tetragonal SrCu2O4 (#88) was studied in DFT (r2SCAN), where its density equals 5.52 g/cm³, its energy above competing phases equals -90 meV/atom and its cohesive energy equals 4.46 eV/atom. tetragonal TiSb2 (#140) was studied in r²SCAN+rVV10, where its net moment equals 0.00 μB per atom. hexagonal Th5Be4Ga2Si5 (#187) was studied in DFT (r2SCAN), where its states at Fermi level equals 0.255 per eV per atom. Within r²SCAN+rVV10, monoclinic NaGeSiN3 (#4) is found to have a net moment of 0.00 μB per atom. Within DFT (r2SCAN), orthorhombic DyIn3O6 (#73) is found to have an energy of formation of -2.34 eV per atom. orthorhombic KC3ON4H (#43) was studied in DFT (r2SCAN), where its density equals 2.08 g/cm³, its energy above competing phases equals 44 meV/atom and its cohesive energy equals 5.27 eV/atom. La2MgO2 (I4/mmm) was studied in DFT (r2SCAN), where its density equals 4.34 g/cm³, its energy above competing phases equals 46 meV/atom, its cohesive energy equals 5.51 eV/atom and its states at Fermi level equals 0.28 per eV per atom. Within DFT (r2SCAN), tetragonal NbCo4Zn4 (#139) is found to have a density of 8.42 g/cm³, an energy above competing phases of 81 meV/atom, a cohesive energy of 3.51 eV/atom and a states at Fermi level of 0.43 per eV per atom. monoclinic RhOsSbTeS2 (#4) was studied in r²SCAN+rVV10, where its volume equals 18.4 Å³ per atom. hexagonal Ti2Mo4ZnGeC4 (#187) was studied in DFT (r2SCAN), where its bulk modulus equals 229 GPa. trigonal NiZr2Te2 (#164) was studied in DFT (LDA), where its volume equals 23.1 Å³ per atom. Within the study of adsorption in BEEF-vdW (on RPBE's structures), a (001) slab of triclinic Pd3Au3Zn2Al4 (#1) is found to have a spread of the adsorption energy of H over BEEF-vdW's ensemble of 0.09 eV, a spread of the adsorption energy of CO over BEEF-vdW's ensemble of 0.15 eV and a spread of the adsorption energy of H less that of CO over BEEF-vdW's ensemble of 0.08 eV. The (111) surface of CsCl-type CaPd (Pm-3m) was studied in DFT (r2SCAN), where its surface energy equals 0.90 J/m². Within r²SCAN+rVV10, a (0001) slab of hexagonal HgNb8P4Se8 (#187) is found to have a work function of 5.82 eV. Within DFT (r2SCAN), Al8NbMo3N16H8 (Pmm2) is found to have a shear modulus of 54 GPa and a Young's modulus of 131 GPa. Within r²SCAN+rVV10, a (001) slab of orthorhombic CsReO4 (#60) (remark: perhaps lowered by a distortion) is found to have a surface energy of 0.17 J/m². orthorhombic CoVO4 (#63) was studied in DFT (r2SCAN), where its net moment equals 0.00 μB per atom. CaF2-type NiSi2 was studied in DFT (PBEsol), where its shear modulus equals 52 GPa and its Young's modulus equals 141 GPa. A Cd atom occupying an In lattice site in tetragonal MgIn2Se4 (#82) was studied in the study of a defect (r²SCAN+rVV10, along one configuration coordinate), where its room-temperature width of the acceptor's emission band equals 0.45 eV and its defect's Huang-Rhys factor equals 45.2. Within r²SCAN+rVV10, a (001) slab of monoclinic Ag3Al5S9 (#5) is found to have a surface energy of 0.55 J/m². The (01-12) surface of Sr7Nb2O12 (R32) was studied in DFT (r2SCAN), where its surface energy equals 1.00 J/m². Within DFT (r2SCAN), GeSiB5 (Cm) is found to have a calculated least direct gap of 2.10 eV. kesterite Cu2ZnGeS4 (I-4) was studied in DFT (r2SCAN), where its energy of formation equals -0.57 eV per atom. Within DFT (r2SCAN), rhombohedral CaSe (#166) is found to have a volume of 26.4 Å³ per atom. Within DFT (r2SCAN), cubic TiFeCuSb (#216) is found to have a bulk modulus of 128 GPa. Within r²SCAN+rVV10, rhombohedral InGaI3 (#148) is found to have a bulk modulus of 10 GPa. orthorhombic MnPtSi (#62) (elements: metals) was studied in DFT (r2SCAN), where its energy of the cheapest swap of two unlike atoms equals 1.15 eV. Within hybrid DFT (HSE06), orthorhombic LiCdInI4 (#62) is found to have a calculated least direct gap of 2.91 eV and a calculated band gap with spin-orbit coupling of 2.56 eV. Within r²SCAN+rVV10, NaCa2ScSb2N6 (C2/m) is found to have a bulk modulus of 150 GPa. cubic Sr3Cu2F12 (#230) was studied in a learned potential, on slabs that it relaxed and DFT didn't, where its mean surface energy of the equilibrium shape, from slabs that a learned potential relaxed and DFT didn't equals 0.46 J/m², its share of the equilibrium shape on its main form of face, from slabs that a learned potential relaxed and DFT didn't equals 84 %, its flatness of the equilibrium shape, from slabs that a learned potential relaxed and DFT didn't equals 1, its elongation of the equilibrium shape, from slabs that a learned potential relaxed and DFT didn't equals 1 and its sphericity of the equilibrium shape, from slabs that a learned potential relaxed and DFT didn't equals 0.86. Within DFT (r2SCAN), a (101) slab of tetragonal CuHg2GaS4 (#82) is found to have a surface energy of 0.46 J/m². Within DFT (r2SCAN), tetragonal Hf4AuH4 (#115) (no spin) is found to have a density of 13.22 g/cm³, a cohesive energy of 4.76 eV/atom and a states at Fermi level of 0.382 per eV per atom.